Calculated properties

| compound | space group | system | functional | volume [Å³ per atom] |
|---|---|---|---|---|
| cubic As4 Si3 | #215 | -1.5% uniaxial strain along [111] | PET-MAD-S 1.6 (machine-learned potential) | 22 |